Computed values

## CuSbTe (Pnma), (100) surface, 12.8 Å film
HSE06 hybrid DFT results
calculated band gap: 0.7 eV

## Ta8Ir (I4/mmm), neutral Ta vacancy (14-fold site), 27-atom cell, Ta-rich
DFT (PBEsol) results
formation energy: 3.7 eV

## Ti2Fe (I4/mmm)
DFT (PBEsol) results
density of states within about 0.2 eV of the Fermi level: 1.156 states/eV per atom
mean Fermi velocity: 2.466 10⁵ m/s

## NaBaSr3Ta3O12 (R-3m)
MACE-MPA-0 (machine-learned potential) results
remark: doubtful: the cell and its end members may not have kept one structure
energy of mixing from NaBa4Ta3O12 and NaSr4Ta3O12 in the Im-3m structure: 1.636 meV/atom

## Ge (P-3m1), point defect Be_{Ge}, substitution level 1/36
GFN1-xTB (tight binding) results
calculated gap between filled and empty levels: 0.000 eV

## Zr6CN (P-31c)
r2SCAN+rVV10 results
density of states within about 0.4 eV of the Fermi level: 0.814 states/eV per atom

## FePd6Zn5 (100) (C2/m), film 19.6 angstroms in thickness
optB88-vdW results
remark: doubtful: it includes the strain energy of another functional's geometry
surface energy: 1.5 J/m²

## Sr2SnO4 (110) (Cmce), film 10.4 angstroms in thickness
r2SCAN+D3(BJ) results
surface energy: 1.5 J/m²

## Ag3VSe4 (Pmn21), point defect Hf_{V}, substitution level 1/4
HSE06 hybrid DFT results
calculated widest gap near the Fermi level: 1.092 eV
calculated gap between filled and empty levels: 0.000 eV

## Ti2ZnAl3 (100) (Cmmm), film 5.8 angstroms in thickness
HSE06 hybrid DFT results
density of states within about 0.2 eV of the Fermi level: 0.394 states/eV per atom

## YSc2In3N6 (P4/mmm), neutral Y vacancy, 48-atom cell
BLYP results
remark: doubtful
net spin moment of the cell: 0.486 μB
largest spin moment on one atom: 0.038 μB

## V4InC2As (11-20) (P-6m2), film 7.6 angstroms in thickness
DFT (PBEsol) results
density of states within about 0.2 eV of the Fermi level: 0.893 states/eV per atom

## ScMoC2 (11-20) (P63/mmc), film 4.7 angstroms in thickness
r2SCAN meta-GGA results
work function: 3.9 eV

## Sr2Ir4InGe3 (C222), point defect Si_{Ge} (4-fold site), substitution level 1/9
DFT (PBEsol) results
density of states within about 0.4 eV of the Fermi level: 0.437 states/eV per atom

## YFeAl4 (Pmma), (001) surface, 20.0 Å film
mBEEF results
remark: doubtful: it includes the strain energy of another functional's geometry
surface energy: 1.4 J/m²

## Ga5P2Sb3 (Imm2), (100) surface, 8.3 Å film
DFT (PBEsol) results
ionization potential: 4.9 eV

## Pb3SSe2 (010) (P21/m), film 4.3 angstroms in thickness
WC results
ionization potential: 4.7 eV

## InGa2AlP4 (P3m1), point defect V_{Ga}^0 (site 1 of 2), simulation box of 32 atoms
r2SCAN meta-GGA results
remark: doubtful: the moment doesn't fit the electron count, so bands are partly filled on this k-mesh
net spin moment of the cell: 1.555 μB
largest spin moment on one atom: 0.284 μB

## Ba4PBiO (I4mm)
MACE-MPA-0 (machine-learned potential) results
bulk modulus: 34 GPa

## Sc2PSe (R-3m)
HSE06 hybrid DFT results
volume: 19 Å³ per atom

## RbGeFBr2 (P21/m), Bi substituting for Ge, 1 in 6
MACE-MPA-0 (machine-learned potential) results
substitution energy: 0.5 eV

## Sc2CoSi2 (100) (P4/mbm), film 15.2 angstroms in thickness
r2SCAN+rVV10 results
calculated band gap: 0.0 eV

## Ga4NPAs2 (100) (I-42m), film 5.3 angstroms in thickness
DFT (PBEsol) results
surface energy: 1.0 J/m²

## Ga3PSb2 (R3), point defect O_{i}^0, simulation box of 24 atoms
HSE06 hybrid DFT results
calculated widest gap near the Fermi level: 0.584 eV
calculated gap between filled and empty levels: 0.584 eV

## Sc4AgCu2Al (R-3m), neutral Cu-on-Ag antisite, 32-atom cell
r2SCAN+SOC results
density of states within about 0.4 eV of the Fermi level: 0.721 states/eV per atom

## AgBiW2O8 (C2/m), point defect W_{i}^0, 24-atom supercell, referenced to the pure elements
r2SCAN meta-GGA results
formation energy: 4.1 eV

## SrSiO3 (Pna21)
DFT (PBEsol) results
remark: doubtful
hole mass (harmonic mean over directions): 5.384 m_e

## Rb2Hg3Sn2S8 (P-1)
DFT (PBEsol) results
calculated band gap: 1.5 eV
lab value: Rb2Hg3Sn2S8 (monoclinic): band gap = 2.4 eV

## In3Se2S2 (C2/m)
HSE06 hybrid DFT results
calculated band gap: 0.0 eV

## Cs2GeBr3Cl2I (Cm)
DFT (PBEsol) results
volume: 34 Å³ per atom

## SrRuSn3 (I4mm), (100) surface, 9.6 Å film
r2SCAN meta-GGA results
density of states within about 0.2 eV of the Fermi level: 0.645 states/eV per atom

## MgCu3Zn9 (P-1), point defect Mg_{Cu}^0 (next to 2 Cu and 8 Zn), 26-atom supercell, referenced to the pure elements
GAM results
remark: doubtful: it includes the strain energy of another functional's geometry
formation energy: 1.3 eV